HSE06+D3(BJ) predicts that Sb on the Te site (Sb(Te)) (next to 1 Ti and 2 Zr) in HfZr2TiTe8 (P2/m, #10) (1 out of 16) (remark: doubtful: it includes the strain energy of another functional's geometry) has a substitutional energy of 1.33 eV.
r2SCAN+SOC gives the SrAgAl2Si (100) surface (Imm2, #44) (4.2 Å slab) an electron work function of 3.44 eV.
r2SCAN predicts that the Ti2TaC2N (10-10) surface (P-3m1, #164) (5.3 Å slab) has an electron work function of 4.15 eV.
rVV10+SOC predicts that the K2TlCl3 (001) surface (Immm, #71) (13.3 Å slab) has an electron affinity (EA) of 1.80 eV.
BEEF-vdW predicts that the (100) surface of U2Ni2In (P4/mbm) (7.4 Å film) has a DOS near E_F (about ±0.2 eV) of 2.146 states/eV per atom, a spin polarisation near the Fermi level of 62.96 % and a highest spin moment of any atom of 2.761 Bohr magnetons.
MACE-MPA-0 (machine-learned potential) gives Na2TaNbO6 (R3, #146) an E_form of -2.70 eV atom⁻¹.
r2SCAN+rVV10 predicts that a neutral Ge vacancy defect (Vac(Ge)) (site 1 of 6) in Ge8S3Se5 (P1, #1) (32-atom supercell, referenced to the pure elements) has a formation energy E_f of 1.47 eV.
HSE12 predicts that the CuAl2AsSe2 (100) surface (I-4m2, #119) (7.9 Å slab) has an ionisation energy of 5.20 eV.
SevenNet-l3i5 (machine-learned potential) predicts that a neutral native Ba interstitial (Ba(i)) in Ba2ScIrO6 (Fm-3m, #225) (30-atom supercell, referenced to the pure elements) has a formation energy E_f of 7.95 eV.
PET-OMat-S (machine-learned potential) gives Sb on the Te site (Sb(Te)) (site 7 of 8) in NbWMo2Te8 (Pm, #6) (1 out of 32) (remark: doubtful: it includes the strain energy of another functional's geometry) a substitutional energy of 0.69 eV.
r2SCAN predicts that F substituting for C (next to 2 Ta and 4 Ti) in TaTi4C5 (I4/m) (1 in 15) has a DOS near E_F (about ±0.4 eV) of 0.242 states/eV per atom.
r2SCAN gives Mg on the In site (Mg(In)) in rock-salt InP (Fm-3m, #225) (1 out of 16) a DOS near E_F (about ±0.4 eV) of 0.475 states/eV per atom.
HSE06 predicts that Cd8SeTe7 (R3m, #160) has an a of 4.606 Å and a lattice parameter c of 90.19 Å.
PBEsol gives the TbAu2Si2 (100) surface (I4/mmm, #139) (4.2 Å slab) a surface formation energy of 1.24 J/m².
WC gives the SrAuCuSi2 (100) surface (I-4m2, #119) (4.2 Å slab) a DOS near E_F (about ±0.2 eV) of 0.588 states/eV per atom.
r2SCAN gives a free-standing 2D crystal of Li2OsCl6 (R-3, #148) (thickness 1 layer) (remark: doubtful: the run may have ended in a false, metastable or unconverged electronic or spin state) an electron work function of 6.26 eV.